GaAlAs2, (11-20) film, about 10 Å thick ({110} on the underlying cubic axes), with P for the outermost As; PBEsol+D3; ionization potential: 5.31 eV
Y2Si2O7, slab cut parallel to the (110) plane, t ≈ 11 Å, outermost O atoms replaced with Se; DFT (PBE); ionization potential: 6.45 eV